Simulation summary

* monoclinic Mg₂NiH₄ in C2/c: r2SCAN E_form -0.30 eV atom⁻¹
* CsCu3O4 in P4/mmm: r²SCAN+U+rVV10 theoretical band-gap energy 1.09 eV
* orthorhombic AlAsO₄ in C222₁: r2SCAN B0 15 GPa; vs measured: AlAsO4 (trigonal, P3121): bulk modulus = 36 GPa
* HfPt2 in I4/mmm: r2SCAN E_form -1.11 eV atom⁻¹
* monoclinic Ca₂TiO₄ in P2₁/c: r2SCAN volume 13.5 Å3/atom
* tetragonal LiCaAs in P4/nmm: r²SCAN+rVV10 E_form -1.22 eV atom⁻¹
* tetragonal Rb₃W₂Si₂N₈ in P-4m2: r2SCAN density 4.78 g cm⁻³, energy relative to the most stable decomposition products 39 meV atom⁻¹, E_coh 5.17 eV atom⁻¹, density of states at the Fermi level 0.28 per eV per atom
* orthorhombic K₂HfGeO₅ in Cmcm: a fit to the RPA's screening (on r²SCAN's bands) range-separation parameter μ 1.39 Å⁻¹
* triclinic Ca₃N₂ in P-1: HSE06 theoretical band-gap energy 1.07 eV; vs measured: Ca3N2 (α, anti-bixbyite, Ia-3): band gap = 1.55 eV
* orthorhombic CaGd₂MgAlSi₃O₁₁N in F222: r2SCAN modulus of rigidity 98 GPa, Young's modulus E 245 GPa
* trigonal Ru₂Rh₃(0001) surface in P-3m1: RPBE RPBE adsorption energy of N -0.22 eV, RPBE adsorption energy of O 0.37 eV, RPBE adsorption energy difference E_ads(N) − E_ads(O) -0.59 eV
* rhombohedral MgHf₃C₂N₂ in R-3m: r2SCAN density 10.68 g cm⁻³, energy relative to the most stable decomposition products 41 meV atom⁻¹, E_coh 7.04 eV atom⁻¹, density of states at the Fermi level 0.09 per eV per atom
* monoclinic CeCoGa in C2/m: PBEsol E_form -0.57 eV atom⁻¹
* triclinic Li₂Cr₂O₇(001) surface in P-1: r²SCAN+rVV10 VBM depth below vacuum (semi-local functional) 8.45 eV, E_vac − E_CBM (semilocal DFT) 5.84 eV
* orthorhombic SrTeO₄ in Pbcn: HSE06 theoretical band-gap energy 4.37 eV
* monoclinic TiSi₂O₆ in C2/c: r2SCAN modulus of rigidity 18 GPa, Young's modulus E 41 GPa